formula & system & functional & calculated band gap [eV] & measured \\
\hline
ε-Bi$_2$O$_3$ & (100) in-plane biaxial strain of +1.5% & HSE06 hybrid DFT & 3.28 & unstrained Bi2O3 (α, monoclinic, P21/c): band gap = 2.8 eV \\